Within PBEsol, D03 Fe3Ga [Fm-3m] (remark: doubtful: the average over energy may be far from the value at the Fermi level itself, and can even change the other way) is found to have an electronic density of states near the Fermi level (within about 0.4 eV) of 0.992 states/eV per atom and a spin polarization near EF of -24.43 %.

Within OFR2, Hf_Al^× (site 2 of 2) in orthorhombic Hf2ZrIrAu2Al3 [Amm2] (36-atom cell) is found to have an electronic density of states near the Fermi level (within about 0.4 eV) of 0.495 states/eV per atom.

Within PBEsol, hexagonal Mg2Cu3Ga [P6_3/mmc] is found to have an electronic density of states near the Fermi level (within about 0.4 eV) of 0.278 states/eV per atom.

trigonal RhNi3Se8 [P-3m1] was studied in SG4, where its electronic density of states near the Fermi level (within about 0.4 eV) equals 0.437 states/eV per atom.

Within optB88-vdW, Al substituting for Cr in AlB2-type CrB2 [P6/mmm] (25% Al) is found to have an electronic density of states near the Fermi level (within about 0.4 eV) of 0.447 states/eV per atom, a spin polarization near EF of 30.73 %, a cell spin magnetic moment of 4.292 μB and a largest local magnetic moment (spin contribution) of 1.479 μB.

Zn_Si (site 2 of 4) in monoclinic Pd3NiSi4 [Pm] (1 in 16) was studied in MS1, where its electronic density of states near the Fermi level (within about 0.4 eV) equals 0.263 states/eV per atom.

Within r²SCAN, W_Zr in tetragonal ZrNi2Si2 [I4/mmm] (1 in 5) is found to have an electronic density of states near the Fermi level (within about 0.4 eV) of 0.542 states/eV per atom.

Within PBEsol, a neutral Ge-on-Sn antisite in SnGe6Si [R3] (32-atom cell) is found to have an electronic density of states near the Fermi level (within about 0.4 eV) of 0.190 states/eV per atom.

Within HSE12, Vac_N^× (next to 3 Hf and 3 Zr) in monoclinic Hf3ZrC3N [Cm] (48-atom cell) is found to have an electronic density of states near the Fermi level (within about 0.4 eV) of 0.126 states/eV per atom.

Within M11-L, a neutral Hf interstitial in Hf4Bi2AsP [P-3m1] (32-atom cell) is found to have an electronic density of states near the Fermi level (within about 0.4 eV) of 0.389 states/eV per atom.

Within MS-B86bl, monoclinic Hf5ZrN6 [Cm] is found to have an electronic density of states near the Fermi level (within about 0.4 eV) of 0.236 states/eV per atom.

Within HSE06+D3(BJ), Cd_Zn (site 2 of 2) in monoclinic ZnSbN [Cm] (1 in 10) (remark: doubtful: the average over energy may be far from the value at the Fermi level itself, and can even change the other way) is found to have an electronic density of states near the Fermi level (within about 0.4 eV) of 0.160 states/eV per atom.

Within HSE06, a neutral Sn-on-Ge antisite in GeSi2C2Sn [P63mc] (36-atom cell) is found to have an electronic density of states near the Fermi level (within about 0.4 eV) of 0.113 states/eV per atom.

Within r²SCAN+SOC, tetragonal Ca4Ir [I4_1/amd] is found to have an electronic density of states near the Fermi level (within about 0.4 eV) of 0.571 states/eV per atom.

Cr_W in hexagonal Laves phase Be2W (1 in 12) was studied in LDA, where its electronic density of states near the Fermi level (within about 0.4 eV) equals 0.262 states/eV per atom.

trigonal HfV8W3 [P3m1] was studied in HISS, where its electronic density of states near the Fermi level (within about 0.4 eV) equals 0.377 states/eV per atom.

Within r²SCAN, Mn substituting for Ti in TiNi3Ge2 [P63/mmc] (1 in 6) is found to have an electronic density of states near the Fermi level (within about 0.4 eV) of 0.656 states/eV per atom, a spin polarization near EF of -4.10 %, a cell spin magnetic moment of 4.811 μB and a largest local magnetic moment (spin contribution) of 3.989 μB.

Within HSE06, Al substituting for Mg in MgTiGa2 [P4/mmm] (1 in 8) is found to have an electronic density of states near the Fermi level (within about 0.4 eV) of 0.316 states/eV per atom.

Within PBEsol, Ag2Te2Se [P-1] is found to have an electronic density of states near the Fermi level (within about 0.4 eV) of 0.503 states/eV per atom.

Within r²SCAN, Ge_Si (9-fold site) in orthorhombic Sc2ZrNi4Si4 [Immm] (12.5% Ge) is found to have an electronic density of states near the Fermi level (within about 0.4 eV) of 0.476 states/eV per atom.

Within HSE06, a neutral N interstitial in Ga8N3P3Sb2 [Pm] (32-atom cell) is found to have an electronic density of states near the Fermi level (within about 0.4 eV) of 0.094 states/eV per atom.

Within vdW-DF-cx, tetragonal LaMo23Ir8 [I-4m2] (remark: doubtful: the cell's symmetry or starting geometry may have kept it from a lower structure) is found to have an electronic density of states near the Fermi level (within about 0.4 eV) of 1.131 states/eV per atom.

Ni3Sn-type Ti3In was studied in AM05, where its electronic density of states near the Fermi level (within about 0.4 eV) equals 1.252 states/eV per atom.

Within PBEsol, In_Sb in cubic Pt6CuSb [Fm-3m] (1 in 4) is found to have an electronic density of states near the Fermi level (within about 0.4 eV) of 0.779 states/eV per atom.